Simulation summary

Calculations on WVSn2S8 [C2/m] (+0.75% uniaxial strain along [010]) with PET-OMAD-S (machine-learned potential) yield a volume per atom of 21.5 Å3/atom.
With TPSS, we obtain for KBi2 [Fd-3m] a volume per atom of 36.6 Å3/atom.
Calculations on monoclinic CSi2O6 [C2] with SevenNet-l3i5 (machine-learned potential) yield a volume per atom of 10.8 Å3/atom.
With DFT (PBE), we obtain for SnGe3Te4 [Cm] a volume per atom of 30.2 Å3/atom.